Computed values

thermal ALD of Ru on Ru(0001) from Ru(CH2CHCH2)2(cod), then O3, then H2 (doses: 10 Pa for 2 s then 100 Pa for 10 s then 100 Pa for 10 s, with 5 s purges, cod: 1,5-cyclooctadiene) was studied in a mean-field microkinetic model on RPBE//rev-vdW-DF2 (worse than guessing on published processes) (remark: this model missed its lab check; the model has no sink for the precursor's carbon, so any that stays limits growth; no growth of Ru; that may be false, as this functional puts deposition too far uphill), where its net growth per cycle (GPC) of Ru at 200 °C equals 0.00 atoms/nm² and its net growth per cycle (GPC) of Ru at 300 °C equals 0.00 atoms/nm².